Compound; Theory; Remark; Result
C2/c strontium germanate (10-1)/I-42d silica(110); r2SCAN+rVV10 with HSE06 band edges; -; "valence offset (film less substrate) 1.46 eV; conduction offset (film less substrate) -1.10 eV"
sodium in contact with germanium(100); r2SCAN; -; interface energy -0.0963 J/m²
1L tin selenide in contact with Td-MoTe2; r2SCAN+rVV10 with HSE06 band edges; this method failed a lab check: a barrier's change between two contacts, against spectra; "electron barrier 1.36 eV; hole barrier 0.184 eV"
film of Pm-3m LiTl(110) on Pm-3m ZrIr3(110); r2SCAN+rVV10; -; "work of separation 3.04 J/m²; shortest distance across 2.49 Å; contact potential -1.11 eV"
film of Fm-3m cesium hexachloroplatinate (111) on P63/mmc indium monoselenide (0001); r2SCAN+rVV10; -; "work of separation 0.198 J/m²; shortest distance across 3.55 Å; interface dipole -0.286 eV"
R-3m RbSmO2(0001) on P-3m1 La2O3(0001), fit 2; r2SCAN+rVV10; -; "work of separation 0.203 J/m²; shortest distance across 3.31 Å; interface dipole -0.455 eV"
TiV in contact with amorphous zirconia; r2SCAN; a learned potential made the glass; "work function of the parted electrode 3.69 eV; unrelaxed work of separation 4.40 J/m²"
copper(001)/Si-terminated titanium silicon carbide (0001) (312 MAX type); r2SCAN+rVV10; -; "work of separation 3.76 J/m²; work of adhesion (at most twice the metal's surface energy) 3.76 J/m²; contact angle 30.3 degrees; spacing 1.69 Å"
film of C2/m niobium diantimonide (20-1) on C2/m tantalum diantimonide (20-1); r2SCAN+rVV10; -; "work of separation 2.03 J/m²; shortest distance across 2.79 Å; contact potential -0.0380 eV"
Fm-3m aluminum(100) contact on Pmna PdP2O6(210); r2SCAN+rVV10 with HSE06 band edges; this method failed a lab check: a barrier's change between two metals on one substrate; "electron barrier 3.04 eV; hole barrier 0.916 eV"
Pm-3m TmTl(100) on I4/mmm Ba2PbO4(001); r2SCAN+rVV10; -; "shortest distance across 2.07 Å; interface dipole 1.32 eV"
AlAsSb (Sb fraction 0.25)/aluminum antimonide heterojunction, (001) orientation, at the in-plane lattice constant of In0.75Ga0.25As; HSE06 + SOC; -; "electron barrier from the first layer into the second 0.342 eV; hole barrier from the first layer into the second -0.476 eV; calculated first layer's gap 1.37 eV; calculated second layer's gap 1.24 eV"